{"formula": "Ti3ON", "sg": "Imm2, No. 44", "case": "(010)-oriented surface", "xc": "LDA", "surface energy [J/m2]": 1.94}
{"formula": "Li2AgGa2", "sg": "R-3m", "case": "(01-12) surface", "xc": "r2SCAN", "surface energy [J/m2]": 0.71}
{"formula": "Pt2Si", "sg": "I4/mmm", "case": "(001) surface", "xc": "RPBE", "surface energy [J/m2]": 1.18}
{"formula": "Hf14ZrReO32", "sg": "P1, No. 1", "case": "(10-1)-oriented surface", "xc": "r2SCAN", "surface energy [J/m2]": 1.56}